## orthorhombic Ba3Ca4Sn4 (space group #71)
DFT-r2SCAN results
splitting of the top two valence bands: 0.03 eV

## rhombohedral KSr3(CO3)4 (space group #155)
DFT-r2SCAN results
net magnetic moment μ: 0.05 μ_B/atom

## cubic CaYAuZn (space group #216)
DFT-r2SCAN results
minimum Ca–Au interatomic distance: 3.10 Å
minimum Ca–Zn interatomic distance: 3.10 Å
minimum Y–Au interatomic distance: 3.10 Å

## Ca2Mn(PO4)2·2H2O (space group P-1)
r2SCAN+U results
electron effective mass m_e* at 23° to [110]: 0.49 m_0
m_e* (6° from c*): 0.50 m_0
effective electron mass along a direction 15° from [010]: 0.52 m_0

## Tl4CaBr6 (space group R-3c)
r2SCAN+rVV10 results
abs(C_Q) for Br: 19.7 MHz
highest pure quadrupole resonance frequency of bromine: 11.1 MHz

## Sb2O2(CO3) (space group Cm)
r2SCAN+rVV10 results
EFG tensor eigenvalue V_zz for Sb: -39.2 ×10²¹ V/m²
EFG asymmetry parameter η at the Sb site: 0.54
abs(C_Q) for Sb: 514 MHz
highest pure quadrupole resonance frequency of antimony: 147 MHz
EFG tensor eigenvalue V_zz for C: 2.53 ×10²¹ V/m²
EFG asymmetry parameter η at the C site: 0.70

## tetragonal KLi2AsSe4 (space group #121)
DFT-HSE06 results
computed direct band gap: 1.79 eV
computed band gap with SOC: 1.75 eV

## TaNbCr4 (space group F-43m)
DFT-r2SCAN results
unscreened plasma frequency: 4.07 eV
r.m.s. Fermi speed: 3.03 ×10⁵ m/s
resistivity–mean free path product (ρλ): 10.1 ×10⁻¹⁶ Ω m²